DFT results

| Crystal | Symmetry | System | Theory | Remark | Result |
|---|---|---|---|---|---|
| Cd2HgS2Se | Cmc21 | (100) surface, 6.3 Å film | GGA-PBEsol | - | surface formation energy 0.4 J/m^2 |
| Nb-Au compound Nb8Au | No. 139 | (101) surface, film thickness 6.4 Å | HSE | - | N(E) within ~0.2 eV of EF 0.779 states/eV per atom |
| TiTl2FCl4 | No. 123 | neutral Cl vacancy defect, 32 atoms per supercell | HSE | doubtful | theoretical maximum gap around the Fermi energy 0.958 eV |
| Sc-Pd-Ni compound Sc5PdNi4 | No. 123 | (110) surface, film thickness 8.9 Å | AM05 | doubtful: it includes the strain energy of another functional's geometry | surface formation energy 1.5 J/m^2 |
| TaRuFeAl | F-43m | - | HSE | - | theoretical maximum gap around the Fermi energy 1.178 eV; theoretical highest occupied to lowest unoccupied eigenvalue gap 1.178 eV |
| iron arsenide Fe3As | No. 221 | (111) surface, film thickness 8.3 Å | MS-B86bl | - | theoretical band-gap energy 0.0 eV |
| SnGe3SeTe3 | No. 6 | Ag at the Sn position, site fraction 1/4 | GGA-PBEsol | - | ΔE_sub 0.5 eV |
| In2SbBi | No. 122 | (110) surface, film thickness 9.4 Å | r²SCAN | - | E_vac − E_CBM 3.8 eV |
| AlGa3N3As | No. 8 | Cd at the Al position (site 1 of 2), site fraction 1/4 | HISS | - | N(E) within ~0.4 eV of EF 0.041 states/eV per atom |
| KScSeTe | R3m | - | DFT-LDA | - | theoretical maximum gap around the Fermi energy 0.811 eV; theoretical highest occupied to lowest unoccupied eigenvalue gap 0.811 eV |
| Sn4Si3Ge5 | No. 8 | Ga at the Sn position (site 2 of 4), dopant: Ga, 12.5% | BEEF-vdW | - | N(E) within ~0.4 eV of EF 0.136 states/eV per atom |
| HfTiSi | Pnma | (010) surface, 3.6 Å film | HSE | - | N(E) within ~0.2 eV of EF 1.197 states/eV per atom |
| cesium sodium titanium bromide Cs2NaTiBr6 | - | (110) surface slab, thickness ≈ 8 Å, Cl substituted for the outermost Br | HSE | - | ionization energy 5.8 eV |
| tantalum zinc bromide Ta2ZnBr6 | No. 12 | - | vdW-DF2 | doubtful: the average over energy may be far from the value at the Fermi level itself, and can even change the other way | N(E) within ~0.4 eV of EF 0.409 states/eV per atom |
| Ti-Ni compound Ti4Ni3 | No. 148 | Hf at the Ti position (site 1 of 3), site fraction 1/16 | r²SCAN | - | ΔE_sub 0.7 eV |
| Ba2MgSn6 | P-3m1 | - | HSE | - | theoretical band-gap energy 0.0 eV |